Simulation summary

AuCu$_2$Sn$_3$ in C2/m, monoclinic by PET-OMAD-S (machine-learned potential) → Hill shear modulus 30.19 GPa, isotropic Young's modulus in the Voigt–Reuss–Hill (VRH) scheme 81.04 GPa
NbSiC2 in P3m1, (11-20) surface, 4.8 Å film by PBE → avg. NN distance r$_{NN}$ 1.892 angstrom, distance between the top and bottom atomic planes of the slab 3.346 angstrom, minimum nearest-neighbour distance 1.814 angstrom
cubic zirconium nitride(110) surface, 11.4 Å slab by PBE → vacuum work function 2.83 eV [experiment: ZrN (Fm-3m): work function = 3.9 eV]
tetragonal scheelite BVO(001) surface, 11.6 Å slab by optB86b-vdW (remark: doubtful: it includes the strain energy of another functional's geometry) → E$_{surf}$ 0.61 J m⁻²
CdS (cadmium sulphide), (11-20)-oriented film, roughly 8 angstroms thick by PBE → lattice parameter along the a axis 6.840 angstrom, cell parameter along the b axis 7.281 angstrom, avg. NN distance r$_{NN}$ 2.506 angstrom, geometric thickness (center to center of the outermost atoms) 6.609 angstrom
chalcopyrite CuBS$_2$, Cl-on-S substitution, 1/16 substitution by PBE (remark: doubtful) → net spin magnetic moment per cell 0.333 μB, largest local spin magnetic moment μ$_{spin}$ 0.044 μB
NbWTe4 in P-6m2, No. 187, neutral native W interstitial (W_i), periodic cell with 24 atoms by rev-vdW-DF2 (remark: doubtful: the average over energy may be far from the value at the Fermi level itself, and can even change the other way) → density of states N(E) averaged over approximately E$_F$ ± 0.4 eV 0.548 states/eV per atom
AlB$_2$P$_3$(110) surface in Cmc2$_1$, orthorhombic, 5.2 Å slab by PBE0@PBE → electron affinity (EA) 4.02 eV
IrRh$_5$, (100)-oriented film, roughly 13 Å in thickness, corresponding to a {111} face of the cubic parent by LDA → vacuum work function 5.48 eV
Ta$_3$Ge$_4$Si$_2$(001) surface in C2, monoclinic, 6.7 Å slab by MS2 → density of states N(E) averaged over approximately E$_F$ ± 0.2 eV 0.852 states/eV per atom
BSb (boron antimonide), neutral Sb monovacancy in a sheet, 32-atom simulation cell by PBEsol → geometric thickness (center to center of the outermost atoms) 1.285 angstrom, average outward relaxation of the first-neighbor shell around the defect -1.146 angstrom, displacement d$_{max}$ of the most displaced host atom 2.854 angstrom
rock salt barium telluride(110) surface, 4.9 Å slab by PBEsol → electron affinity (EA) 2.16 eV [experiment: BaTe (cubic, Fm-3m): electron affinity = 1.43 eV (298 K)]
ScTaC$_2$ in R-3m, rhombohedral, neutral Ta monovacancy, 28-atom simulation cell by PBE → density of states N(E) averaged over approximately E$_F$ ± 0.4 eV 0.334 states/eV per atom
LiBiSe$_2$ in R-3m, rhombohedral, neutral Li on the Bi site, 28-atom supercell, referenced to the pure elements by PBE+D3(BJ) (remark: doubtful: it includes the strain energy of another functional's geometry) → E$_{form}$ 0.60 eV
zinc blende tin carbide by SevenNet-l3i5+D3(BJ) (machine-learned potential) → cell volume per atom 16.1 Å³/atom
Ta$_3$Al$_5$ in P4/mmm, tetragonal, Si-on-Al substitution (next to 8 Al and 4 Ta), with 10% silicon by PBE → density of states N(E) averaged over approximately E$_F$ ± 0.4 eV 0.466 states/eV per atom